* Ta4HfBa3O15 (P4/mbm, no. 127): r²SCAN+rVV10 bulk modulus 185 GPa
* PtLaCa (P4/mmm, no. 123): r2SCAN bulk modulus 51 GPa